Calculated properties

compound; functional; remark; valence offset (film less substrate) [eV]; conduction offset (film less substrate) [eV]
Ge (110) grown on Ca2SiO4 (100); r2SCAN+rVV10 with HSE06 band edges; -; 2.80; -2.46
YAlO3 (110) grown on rhombohedral Ga2O3 (10-11), lattice match 2; r2SCAN+rVV10 with HSE06 band edges; -; 0.338; 3.06
P63mc ZnO(10-10) on Fm-3m CdO(100); r2SCAN+rVV10 with HSE06 band edges; -; 0.116; 1.76
Li3Sb (100) grown on RbI (100); r2SCAN+rVV10 with HSE06 band edges; -; 3.71; 0.135
La2TiO5 (100) grown on NaCl (100); r2SCAN+rVV10 with HSE06 band edges; -; 1.40; -0.188
CaZnF4 (112) grown on In2Se3 (10-10); r2SCAN+rVV10 with HSE06 band edges; -; -4.09; 1.87
Fm-3m CaS(100) on P63/mmc MoSe2(0001); r2SCAN+rVV10 with HSE06 band edges; -; -0.105; 1.89
WS2 (0001) grown on Nb2O5 (100); r2SCAN+rVV10 with HSE06 band edges; -; 2.97; 0.369
K2SO4 (100) grown on Ca2SnO4 (010); r2SCAN+rVV10 with HSE06 band edges; -; -1.29; 1.82
CaO (100) grown on FeS2 (100); r2SCAN+rVV10 with HSE06 band edges; -; 0.574; 3.65
GaSb (110) grown on Ba4Ta2O9 (10-10); r2SCAN+rVV10 with HSE06 band edges; -; 2.53; -2.46
CdTe (111)A grown on SnSe (100) [Pnma], lattice match 2; r2SCAN+rVV10 with HSE06 band edges; -; -0.0932; 0.215
NaBr (100) grown on LaP (100); r2SCAN+rVV10 with HSE06 band edges; -; -3.26; 2.00
F-43m GaAs(110) on Im-3 IrP3(110); r2SCAN+rVV10 with HSE06 band edges; -; -0.904; -0.293
TiO2 (101) [P42/mnm] grown on rhombohedral LaAlO3 (0001), lattice match 3; r2SCAN+rVV10 with HSE06 band edges; -; 0.685; -1.18
BaB2Se6 (001) grown on hexagonal MoTe2 (0001); r2SCAN+rVV10 with HSE06 band edges; -; -0.923; 0.459
ZnWO4 (110) grown on CuBSe2 (110); r2SCAN+rVV10 with HSE06 band edges; -; -3.44; -1.44
CaO (100) grown on GaAs (110); r2SCAN+rVV10 with HSE06 band edges; -; -1.77; 2.24
SrF2 (111) grown on BaS3 (101); r2SCAN+rVV10 with HSE06 band edges; -; -4.67; 1.95
P4/nmm LaOCl(001) on Immm Sr2PdO3(001); r2SCAN+rVV10 with HSE06 band edges; -; -3.64; -0.0679
Fm-3m BaO(100) on I4/mmm Sr2ZnN2(001); r2SCAN+rVV10 with HSE06 band edges; -; -1.58; 0.0252
Fm-3m KBr(110) on Ibam Ba2ZnAs2(010); r2SCAN+rVV10 with HSE06 band edges; -; -3.87; 0.531
P63mc GaN(11-20) on Pcca BiGaO3(010), fit 4; r2SCAN+rVV10 with HSE06 band edges; -; 0.646; 0.905
CaF2 (110) grown on ilmenite-type CaSnO3 (01-12); r2SCAN+rVV10 with HSE06 band edges; -; -2.52; 2.17
P21/m ZrS3(001) on P21/m HfS3(001); r2SCAN+rVV10 with HSE06 band edges; -; -0.0159; 0.0124
MgO (100) grown on Ba2PbO4 (001); r2SCAN+rVV10 with HSE06 band edges; -; -0.0213; 4.26
CsF (100) grown on InAs (100); r2SCAN+rVV10 with HSE06 band edges; -; -4.20; 2.86
LaOBr (001) grown on LaSF (001); r2SCAN+rVV10 with HSE06 band edges; -; -0.702; 1.97
MgO (100) grown on KTbS2 (10-14); r2SCAN+rVV10 with HSE06 band edges; 4f levels left out; -0.612; 2.94
Ar (111) grown on GeSb2Te4 (0001); r2SCAN+rVV10 with HSE06 band edges; -; -6.37; 3.81
CaMg2N2 (10-11) grown on CdCN2 (01-12); r2SCAN+rVV10 with HSE06 band edges; -; 0.631; 0.340
Fm-3m KCl(100) on Fm-3m BaTe(100); r2SCAN+rVV10 with HSE06 band edges; -; -3.12; 1.43